Task: estimate the transition-state theory on r2SCAN+rVV10 result for the reaction Si-O + HBr → Si-Br + H-O of one molecule with one Si-O bond in non-crystalline SiO₂ of normal mass density from a bond-switching simulation (at one Si–O–Si linkage of 133°, 1.63 Å breaking bond selected for a low-energy final state, target Si bonded to 4 O, leaving O to 2 Si) (remark: not checked against measurements; the glass is a bond-switching model; rough, as the saddle's unstable mode wasn't resolved; no tunnelling or back reaction).
Answer: lg A at 900 °C (prefactor A in s⁻¹, incl. ZPVE contribution) 11.4